Calculated properties

Formula & System & Functional & Result \\
\hline
gaseous RuMeCl3⁺ & cation of: trichloro(methyl)ruthenium & ωB97M-V//ωB97X-D3(BJ) & ground-state spin multiplicity (2S + 1) 2 \\
gaseous ReOF3⁻ & anion of: trifluorooxorhenium & ωB97M-V//ωB97X-D3(BJ) & ground-state spin multiplicity (2S + 1) 2 \\
gaseous TiCpMe⁺ & cation of: (cyclopentadienyl)(methyl)titanium & ωB97M-V//ωB97X-D3(BJ) & ground-state spin multiplicity (2S + 1) 2 \\
gaseous Rh(tfac)3 & tfac: trifluoroacetylacetonato & ωB97M-V//PBE0-D3(BJ) & ground-state multiplicity 1 \\